DFT results

Compound; Case; Theory; Minimum Cd–N(amine) bond distance [Å]; Longest Cd–N(amine) bond length [Å]; Shortest Cd–O bond distance to the ligand's carboxyl O [Å]; Maximum bond length d(Cd–O) to the ligand's carboxyl oxygen [Å]; Cadmium–water bond length [Å]
aqueous [Cd(C2H4NO2)2(H2O)2]; "distorted octahedral, singlet, ligand bound by 2 amine N and 2 carboxyl O; ligand, in any protonation state: glycinate"; B3LYP-D4/C-PCM with no outer waters; 2.306; 2.322; 2.307; 2.343; 2.447